* rhombohedral SnPb2CaTe4 [#166], temperature: 900, bands: hse06, carriers: electrons, doping: 19: r²SCAN's bands fitted to HSE06's (with spin-orbit coupling) HSE06+SOC band gap of the bands used 0.53 eV
* hexagonal molybdenum monophosphide [#187]: DFT (r2SCAN) shear modulus G 146 GPa, modulus of elasticity in tension 363 GPa
* hexagonal Be3Pd2Zr (21-32) surface [#191]: r²SCAN+rVV10 surface energy γ 2.28 J/m2
* tetragonal BiHg2I [#122]: r²SCAN+rVV10 net spin moment 0.00 μB/atom
* Ca2V2O7 [P41212], (101) surface: DFT (r2SCAN) ionization energy 7.01 eV
* LiScGe [P-62m], (11-21) surface: DFT (r2SCAN) surface energy γ 1.25 J/m2
* triclinic NOB2F7 [#1]: the Bethe-Salpeter equation for an X-ray absorption spectrum (on r²SCAN's bands) Bethe–Salpeter O 1s photoabsorption cross section at the lowest-energy peak 10.14 Mb
* orthorhombic V6Ni4Bi2Ag3NaO24 [#24]: r²SCAN+U calculated band gap Eg 2.04 eV
* WOF4 [I4], (120) surface: r²SCAN+rVV10 surface energy γ 0.16 J/m2
* hexagonal TaSnSe2 [#194]: rev-vdW-DF2 volumetric mass density 8.05 g cm⁻³, E_compound − E_competing phases -20 meV per atom, total density of states (TDOS) at EF 0.35 per eV per atom
* tetragonal NiNb2 [#136]: DFT (r2SCAN) E_form -0.12 eV per atom
* tetragonal Ti2HfO6 [#141]: hybrid DFT (HSE06) calculated band gap Eg 3.66 eV